Calculated properties

Within HSE06, a pair made of an oxygen atom occupying an arsenic lattice site and a selenium atom occupying an arsenic lattice site in zincblende GaAs is found to have a net spin moment (charge +2) of 0 μB.